Calculated properties

## ordered Ta$_{0.8}$Nb$_{0.2}$ in I4/m, (001) facet, film thickness 9.8 Å
r2SCAN+SOC results
workfunction: 3.69 eV

## Pb4S2SeTe in R-3m, (10-10) surface, 3.7 Å film
r2SCAN meta-GGA results
E$_{vac}$ − E$_{CBM}$: 3.72 eV

## Rh4Ni3Ge in I4/mmm
BEEF-vdW results
density of states within about 0.4 eV of the Fermi energy: 1.343 states/eV per atom
spin polarization near E$_F$: -8.80 %
largest local magnetic moment (spin contribution): 0.512 μ_B

## Rh$_3$Ti in Pm$\bar{3}$m, Pt-on-Ti substitution, 1-in-8 replacement
optB86b-vdW results
remark: doubtful: it includes the strain energy of another functional's geometry
energy of substitution: 2.58 eV